Computed values

Task: estimate the PBE0@PBE result for Zr_Hf in a sheet of ordered Sn₀.₅Ge₀.₅HfO₃ (1/6 substitution) (remark: doubtful).
Answer: ionization energy 7.0 eV

Q: What does RPBE give for V_Cu⁰ (site 1 of 2) in MgCu₂SnTe₄ (I4̄) (32-atom simulation cell)?
A: The computed energy separation between the highest filled and lowest empty states is 0.000 eV.